[r2SCAN+rVV10] β-Si3N4(0001) surface terminated with 6.0 NH2 and 6.0 NH per nm², band of the antisymmetric Si-N stretch of NH bonded to two Si (mixed with the bend of NH bonded to two Si; motion of the slab's own bonds; 9 modes per cell), A_cell = 1.5 nm² (remark: such values missed their lab check in r2SCAN+rVV10): lower end of the band's harmonic frequency range = 940 cm^-1, highest harmonic normal-mode frequency within the band = 966 cm^-1, harmonic vibrational frequency for an electric field normal to the surface = 940 cm^-1, harmonic frequency for in-plane polarization = 953 cm^-1